{"formula": "solution reaction H2O2 + Ge(OH)3(OGeF(OH)2) → GeF(OH)2(OOH) + Ge(OH)4 (solvent: water)", "case": "1 mol dm⁻³ in pure water, undissociated forms, no explicit solvent", "xc": "DLPNO-CCSD(T)/CBS//B3LYP-D4 plus ωB97M-V/SMD solvation", "remark": "checked against only a few measurements", "ΔG of reaction (25 °C) [kJ mol⁻¹]": 17.9}
{"formula": "the gas-phase ion-pair formation e⁻ + SiH2 → SiH⁺ + H⁻ + e⁻", "xc": "ωB97M-V//ωB97X-D3(BJ)", "remark": "not checked against measurements", "thermodynamic threshold energy at 0 K [eV]": 10.24}
{"formula": "amorphous In-Ga-Zn oxide (In:Ga:Zn = 4:2:3)", "case": "O atom (neighbours Ga at 1.93 Å (which has 3 O), Ga at 1.96 Å (4 O), Zn at 1.99 Å (4 O), In at 2.26 Å (5 O); 2.81 Å from the defect) at an O vacancy holding one H (charge +1; as H on metal; the missing O was bonded to 1 In, 1 Ga and 2 Zn; nearest metals Ga at 1.7 Å, Zn at 2.1 Å, In at 2.5 Å, Zn at 2.8 Å and Zn at 3.5 Å)", "xc": "HSE06 ΔSCF on r2SCAN geometries", "remark": "not checked against measurements; a learned potential made the glass; without the cell's charged background, about 0.2 eV higher per unit of positive charge", "core-electron binding energy shift ΔCEBE of O 1s from the O mean in the defect-free film [eV]": 0.75}
{"formula": "amorphous mixed oxide of indium, gallium and zinc in the atomic proportions 2:1:3", "case": "In atom (neighbours O at 2.08, 2.12, 2.15, 2.22 and 2.23 Å; nearest metal Ga at 3.13 Å; 4.61 Å from the defect) at an O vacancy (charge +1; the missing O was bonded to 1 Ga and 2 Zn; nearest metals Ga at 1.7 Å, Zn at 2.0 Å, Zn at 2.1 Å, Zn at 3.0 Å and Ga at 3.5 Å)", "xc": "DFT-r2SCAN", "remark": "not checked against measurements; a learned potential made the glass; this method's Ga and In couplings were 30 to 70% too small in two measured radicals; the isotropic part lacks core polarization; this form is never the stable one in HSE06", "isotropic part of the ¹¹⁵In hyperfine tensor [MHz]": 79.5, "weakest principal hyperfine coupling to the indium-115 nucleus [MHz]": 77.1, "second-strongest principal hyperfine coupling to the indium-115 nucleus [MHz]": 77.6, "strongest principal hyperfine coupling to the indium-115 nucleus [MHz]": 83.9}
{"formula": "wurtzite AlN with Sc on 8.33% of the cation sites", "case": "(0001) film at +2% biaxial strain, one quasi-random Al44Sc4N48 cell, lowest unconstrained path found for polarization reversal in 48 formula units", "xc": "HSE06 on r2SCAN+rVV10 geometries", "remark": "not checked against measurements", "polarization reversal barrier [meV per formula unit]": 72.9}
{"formula": "gaseous GeHMe3", "case": "name: trimethylgermane", "xc": "ωB97M-V//ωB97X-D3(BJ)", "remark": "not checked against measurements", "vertical ionization energy [eV]": 10.37, "adiabatic ionisation energy [eV]": 9.27}
{"formula": "vapor-phase elimination of atomic F from InFCl2 to give InCl2", "xc": "ωB97M-V//ωB97X-D3(BJ)", "remark": "not checked against measurements", "BDE at 0 K [eV]": 4.49}
{"formula": "gaseous In(NH2NH)Cl2", "xc": "ωB97X-D3(BJ)", "net dipole moment [D]": 4.09}